Calculated properties

Crystal	Space group	Theory	Shear modulus [GPa]	Young's modulus [GPa]
MgBeInAsTe₂	P6₃mc	r2SCAN+rVV10	24	62
MgTiGe₃O₉	R3̄	r2SCAN meta-GGA	128	323